| Crystal | Space group | Case | Method | Remark | Result |
|---|---|---|---|---|---|
| amorphous SiO2 layer between (110)-oriented molybdenum electrodes with an additional 1.8 oxygen atoms per square nanometre | - | O atom (bonded to 1 B at 1.39 Å, 1 Si at 1.64 Å and 1 Mo at 2.38 Å; bonded to the added B; 2.3 Å into the amorphous SiO2 from the electrode's outer plane) at interstitial B (1.7 Å into the amorphous SiO2 from the electrode's outer plane) in a stack | r2SCAN meta-GGA | one small model of the interface; the stack has a lower, rebuilt form; includes a wider rearrangement of the stack | ground-state QTAIM charge of O -1.68 e; electron gain on the core-hole atom in bands within about 1 eV of the Fermi level -0.03 |
| monoclinic HfO2 | P21/c, #14 | Zr at the Hf position next to N in an interstitial position, charge state +1 | r2SCAN meta-GGA | - | atoms-in-molecules (AIM) charge of one oxygen atom 3.7 Å from the defect's center -1.34 e; atoms-in-molecules (AIM) charge of one oxygen atom 5.3 Å from the defect's center -1.34 e |
| clean NiSi(010) slab (Miller indices referred to the Pnma cell with b shortest) | - | O atom (bonded to C and Ti, and to Si of the surface; one of 2 alike) of intact adsorbed Ti(OiPr)4, coverage 0.44 × 10¹⁴ cm⁻² | r²SCAN on r²SCAN+rVV10 geometries | the thin slab distorts; the surface is metastable, as it has a lower form; partly dissociated, with a bond stretched by over 18% | ground-state QTAIM charge of O -1.37 e; final-state Bader charge of O, including the core-hole charge -0.84 e; gain in QTAIM electron population of the adsorbate due to the core hole (exaggerates the charge transfer) 0.47; spread of the O 1s initial-state shifts across like atoms (highest minus lowest) 0.14 eV |
| monoclinic ZrO2 | - | Sr at the Zr position next to F in an interstitial position, charge state -3 | r2SCAN meta-GGA | - | atoms-in-molecules (AIM) charge of one oxygen atom 3.0 Å from the defect's center -1.36 e; atoms-in-molecules (AIM) charge of one oxygen atom 3.2 Å from the defect's center -1.36 e; atoms-in-molecules (AIM) charge of one zirconium atom 3.2 Å from the defect's center 2.66 e; average Bader charge of 2 O atoms 3.4 Å from the defect center -1.33 e; atoms-in-molecules (AIM) charge of one oxygen atom 3.6 Å from the defect's center -1.35 e; atoms-in-molecules (AIM) charge of one oxygen atom 3.7 Å from the defect's center -1.36 e |
| α-Al2O3 | R-3c | C on O's site next to Zr on Al's site, charge +1 | r2SCAN meta-GGA | - | atoms-in-molecules (AIM) charge of one oxygen atom 2.5 Å from the defect's center -1.57 e; atoms-in-molecules (AIM) charge of one aluminum atom 2.7 Å from the defect's center 2.47 e; atoms-in-molecules (AIM) charge of one oxygen atom 2.8 Å from the defect's center -1.67 e; atoms-in-molecules (AIM) charge of one oxygen atom 2.9 Å from the defect's center -1.67 e; atoms-in-molecules (AIM) charge of one aluminum atom 3.0 Å from the defect's center 2.51 e; atoms-in-molecules (AIM) charge of one oxygen atom 3.1 Å from the defect's center -1.57 e |
| hydroxylated wurtzite ZnO(10-10) with 3.0 on-top OH, 3.0 μ-OH and 3.0 H2O per square nanometre | - | surface O atom (bonded to H and Zn, and to Zr of the adsorbate; accepting an H bond from O; 0.1 Å above the adsorbate-free surface's top heavy atom) beside the adsorbed product of the step O-H* + Zr(NMe2)4 → O-Zr(NMe2)3* + HNMe2, coverage 0.75 × 10¹⁴ cm⁻² | r²SCAN on r²SCAN+rVV10 geometries | the product may have lower forms | ground-state QTAIM charge of O -1.36 e; final-state Bader charge of O, including the core-hole charge -0.85 e |
| adsorbate-free hexagonal La2O3(0001) | - | surface O atom (bonded to 3 La, and to Si of the adsorbate; 0.6 Å above the adsorbate-free surface's top heavy atom) beside reacted SiCl4 (split into Cl3Si (on La and O) and Cl (on La)), coverage 0.83 × 10¹⁴ cm⁻² | r²SCAN on r²SCAN+rVV10 geometries | other products may be lower; a little less sure, as it converged slowly | final-state Bader charge of O, including the core-hole charge -0.91 e |
| pristine C54 TiSi2(001) | - | O atom (bonded to C and Si; one of 2 alike) of intact adsorbed Si(OEt)4, coverage 0.64 × 10¹⁴ cm⁻² | r²SCAN on r²SCAN+rVV10 geometries | the thin slab distorts; the surface is metastable, as it has a lower form | ground-state QTAIM charge of O -1.37 e; final-state Bader charge of O, including the core-hole charge -0.80 e; gain in QTAIM electron population of the adsorbate due to the core hole (exaggerates the charge transfer) 0.61; spread of the O 1s initial-state shifts across like atoms (highest minus lowest) 0.11 eV |
| one oxygen atom introduced into the amorphous Ti42C17N41 structure | - | one supercell, highest-energy transition state of the easiest percolating path, with Ti atoms at 1.88, 2.00 and 2.01 Å | r2SCAN meta-GGA | a learned potential made the glass | atoms-in-molecules (AIM) net charge on the O atom -1.16 e; est. partial vol. of O 13.1 Å³; maximum host-atom displacement (C atom) 0.95 Å |
| β-Ga2O3 | - | Co at the Ga position, charge 0, on the Ga site with 6 O at 1.94 to 2.07 Å, atom: O with 3 Ga at 1.87 to 2.08 Å and 1 Co at 1.93 Å, 1.9 Å from the defect | r2SCAN meta-GGA | the ground state's spin is unsure | O Bader charge q (ground state) -1.21 e; change in O Bader charge relative to the perfect crystal 0.10 e |
| bixbyite Y2O3 | - | Zr at the Y position next to interstitial O, +1 charge state, on the yttrium site with 6 oxygen neighbors between 2.25 and 2.33 Å | r2SCAN meta-GGA | - | atoms-in-molecules (AIM) charge of one oxygen atom 1.1 Å from the defect's center -0.74 e; atoms-in-molecules (AIM) charge of one oxygen atom 1.5 Å from the defect's center -0.77 e; atoms-in-molecules (AIM) charge of one oxygen atom 2.2 Å from the defect's center -1.43 e; average Bader charge of 2 O atoms 2.3 Å from the defect center -1.44 e; atoms-in-molecules (AIM) charge of one yttrium atom 2.9 Å from the defect's center 2.22 e; atoms-in-molecules (AIM) charge of one oxygen atom 2.9 Å from the defect's center -1.43 e |
| α-cristobalite SiO2(101) with 4.9 single silanols per nm² | - | O atom (in C6H18N3O3Zr; bonded to 2 O; accepting an H bond from O) of the adsorbed product of the step O-Zr(NMe2)3* + O3 → O-Zr(NMe2)2(NMeCH2-OOOH)* (earlier: Zr(NMe2)4 binds at O-H and loses NMe2 as HNMe2), coverage 0.61 per nm² | r²SCAN on r²SCAN+rVV10 geometries | the product may have lower forms | ground-state QTAIM charge of O -0.10 e |